DFT results

dimerized Si0.5Ge0.5(100)-(2×1) with all dimer atoms singly capped by chlorine, etch step (*Ge)GeCl3 + HCl(g) → *GeH + GeCl4(g) (HCl breaking the last Ge-Ge back bond; once the site has reacted with 2 Cl2), at the Ge that starts bonded to Cl at 2.17, Cl at 2.17, Cl at 2.18 and Ge at 2.57 Å, whose 2.57 Å bond breaks, 1.22 nm² cell by rev-vdW-DF2//r2SCAN+rVV10 (remark: r2SCAN+rVV10 missed its lab check on barriers; includes the strain of a crowded layer; one random arrangement of the alloy) => activation barrier (from the adsorbed state) 0.62 eV, transition-state energy (relative to the separated reactants) 0.42 eV, overall barrier (largest rise from any state to a later one, desorption included) 0.62 eV
4H-SiC, cobalt-on-silicon substitution, 4H polytype, hexagonal (h) Si site, charge +1 by PBEsol (partly with r2SCAN force constants) + T-matrix (remark: not checked against measurements; the defect's scattering is probably a little low; a charged defect's resonance can depend on the cell's size; from a small supercell, whose images affect the defect strongly) => lowest resonant phonon-scattering frequency (sharp or broad, from the scattering phase shifts) 6.5 THz
monoclinic HfO2 [P21/c], interstitial Ni, net spin 0 μB at charge 0 and 1 μB at charge -1 by HISS + one-dimensional multiphonon theory with HSE06 coupling (remark: a lower electronic state was found; one charge is never the lowest (negative U); such values missed their lab check badly, and real capture can be far faster) => direct multiphonon capture cross-section at 300 K (electron capture at charge 0) 1.4e-15 cm²
α-cristobalite SiO2(101) slab with 4.9 single Si–OH groups per square nanometer of surface, reaction Ga-O-H* + SiH(NMe2)3 → Ga-O-SiH(NMe2)2* + HNMe2 (next cycle's ligand exchange; following O-H* + GaMe3 → O-GaMe2* + CH4 and then O-GaMe2* + H2O → O-GaMe(OH)* + CH4 and then O-GaMe(OH)* + H2O → O-Ga(OH)2* + CH4; the grafted Ga is bonded to one O and one OH of the surface), 1.63 nm² cell by HSE06-D3(BJ)//r2SCAN+rVV10 (remark: the starting surface has a lower form) => computed gap of the thin slab with its surface states (before the step) 7.13 eV, highest occupied level of the slab (before the step, relative to vacuum) -8.66 eV, lowest unoccupied level of the slab (before the step, relative to vacuum) -1.53 eV, computed gap of the thin slab with its surface states (at the transition state) 5.81 eV, computed gap of the thin slab with its surface states (after the step, with any gaseous product gone) 5.37 eV, highest occupied level of the slab (after the step, with any gaseous product gone, relative to vacuum) -6.24 eV
reaction H2* + Cl* → HCl* + H* on Al-terminated Al3Ti(110) precovered with 11.4 Cl per nm², 1.4 nm² cell by rev-vdW-DF2 (remark: this method missed its lab check on clean surfaces' barriers; the surface itself rearranges; an adsorbed state may be short-lived; the layer rearranges into a lower form than its reference; the layer has a lower arrangement that the search missed; the barrier may be far too high, as the path may not begin at the reactant's lowest pose; the layer rearranges into a higher form than its reference, and a lower one may exist; may include a further rebuilding of the surface; a lower path, on which other bonds change too, may exist; a lower path may have been missed) => activation barrier from the separately adsorbed reactants 2.57 eV
reaction Rh(EtCp)(chd)* + O* → Rh(cyclo[CH2CHCHCHCHCH])(EtCp)* + OH* on Rh(100), chd: 1,3-cyclohexadiene by harmonic transition-state theory on r2SCAN+rVV10//rev-vdW-DF2 (remark: the same calculation in rev-vdW-DF2 missed its lab check on barriers) => log10 of the forward rate constant in s⁻¹ (200 °C, per site at unit coverages) -4.3, log10 of the forward rate constant in s⁻¹ (300 °C, per site at unit coverages) -1.2, log10 of the forward rate constant in s⁻¹ (400 °C, per site at unit coverages) 0.9
Al(CH3CH(CH2)CH3)(CH2CHCH2) adsorbed on Al-terminated NiAl(100) by rev-vdW-DF2 (remark: this method missed its lab check) => formation energy (against Al(s), CH4(g) and H2(g)) 3.35 eV
Ru(0001) fully covered with fcc-site H, C atom (in a molecule with no bond to the surface; bonded to 3 H and C; one of 2 alike) of intact adsorbed SiMe3(NEt2), coverage 0.99 per nm² by PBEsol ΔSCF on r2SCAN+rVV10 geometries (remark: its lab check passed, but had no case like this; at best metastable, as a reacted form is lower) => core-level C 1s binding energy (from the Fermi level, calibrated to one measured line) 284.15 eV
amorphous In-Ga-Zn oxide (In:Ga:Zn = 3:2:1), O atom (bonded to 2 In and 1 Ga; 3.86 Å from the defect) at an O vacancy (charge +2; the missing O was bonded to 4 In; nearest metals In at 2.2 Å, In at 2.4 Å, In at 2.5 Å, In at 2.5 Å and In at 3.0 Å) by r²SCAN (remark: not checked against measurements; a learned potential made the glass; without the cell's charged background, about 0.2 eV higher per unit of positive charge; with the core hole its sign may differ) => initial-state O 1s binding-energy shift (relative to its element's mean in the defect-free film) 0.09 eV, initial-state O 1s binding-energy shift (relative to the same atom without the defect) -0.02 eV
Ge(100)-(2×1):H with one H per dimer atom, etch step (*Ge)GeH3 + *Ge-H → *Ge + *Ge + GeH4(g) (GeH4 leaving, with a neighbour's H; once the site has reacted with 2 H2), 1.28 nm² cell by transition-state theory on r2SCAN+rVV10 (remark: this method missed its lab check on barriers) => log10 of the rate constant of crossing the barrier in s⁻¹ (25 °C) -11.3, log10 of the rate constant of crossing the barrier in s⁻¹ (250 °C) -0.5, log10 of the rate constant of crossing the barrier in s⁻¹ (600 °C) 5.3
the reaction cyclo[C(CH)CCCHCH(O)]* → cyclo[C(CH)CCCCH(O)]* + H* on Ir(100) by harmonic transition-state theory on r2SCAN+rVV10//rev-vdW-DF2 (remark: the same calculation in rev-vdW-DF2 missed its lab check on barriers) => log10 of the forward rate constant in s⁻¹ (200 °C) 4.6, log10 of the forward rate constant in s⁻¹ (300 °C) 6.1, log10 of the forward rate constant in s⁻¹ (400 °C) 7.2, log10 of the backward rate constant in s⁻¹ (300 °C, per site at unit coverages) 7.6
sublimation 1/2 Mg2(NiPr2)2(tBu)2(s) → MgC10H23N(g), molecular crystal, space group P21/c, 4 formula units per primitive cell by r2SCAN-D4//rev-vdW-DF2 (remark: the same calculation in rev-vdW-DF2 missed its lab check on differences between like compounds) => static sublimation energy (no vibrations) 173.9 kJ/mol, sublimation enthalpy at 298 K (estimated as the static energy minus 2RT) 169.0 kJ/mol